Simulation summary

Within hybrid DFT (HSE06), C on O's site near the interface of amorphous HfO2 on amorphous In3GaZn2O8 (2.5 Å into the amorphous In3GaZn2O8 from interface 1) (remark: one site in one model; one charge is only metastable; includes a wider rearrangement of the stack; its depth differs with its charge; this method missed its lab check) is found to have a transition level above valence band of amorphous In3GaZn2O8 (+4/+3) of 3.32 eV and a transition level above valence band of amorphous In3GaZn2O8 (+2/+1) of 3.47 eV.
Within HISS, substitutional aluminum (Al_In) near the interface in an amorphous Al2O3-on-In3GaZn2O8 stack, both layers amorphous (2.3 Å from interface 1 in a-In3GaZn2O8, coordinated by 5 O) (remark: one site in one model; involves a charge at which the stack's own anions bond to each other; the same calculation in HSE06 missed its lab check) is found to have a transition level above valence band of amorphous In3GaZn2O8 (+2/0) of 1.53 eV.